Simulation summary

Q: What does optB86b-vdW give for triclinic InTeO₃H (#2)?
A: The directional harmonic mean hole mass ⟨1/mh*⟩⁻¹ is 1.423 m₀.